Si(100)-(2×1) with Cl-saturated dimers (1 Cl on each dimer Si), one impact of a neutral 50 eV Ar atom, incident along the normal, aimed at a point 0.1 Å from the highest atom, which is Cl, on a line that passes 0.10 Å from Cl 1.9 Å above the top and 0.67 Å from Si at the top, slab at 0 K, depths below the host's highest atom, negative above it; r²SCAN molecular dynamics (remark: one trajectory, not a mean); gain in potential energy (at 54.7 fs) 18.23 eV; gain in potential energy (at 92.1 fs) 28.63 eV; gain in potential energy (at 133.7 fs) 34.27 eV; gain in potential energy (at 173.9 fs) 33.63 eV; gain in potential energy (at 215.9 fs) 26.47 eV; gain in potential energy (at 256.8 fs) 24.86 eV